| Compound | Method | Remark | log₁₀ of the upper-bound high-pressure-limit rate coefficient in s⁻¹ at 200 °C | log₁₀ of the upper-bound high-pressure-limit rate coefficient in s⁻¹ at 300 °C | log₁₀ of the upper-bound high-pressure-limit rate coefficient in s⁻¹ at 400 °C |
|---|---|---|---|---|---|
| the gas-phase reaction SnCl2(NMe3) → SnCl2 + NMe3 | a collision-limit estimate on r2SCAN-D4//PBE0-D3(BJ) | not checked against measurements | 6.2 | 8.3 | 9.7 |